[GGA-PBEsol] ordered Sr₀.₅Ca₀.₅LiSn in P3̄m1: lowest zone-center optical phonon frequency (negative if imaginary) = 70.65 1/cm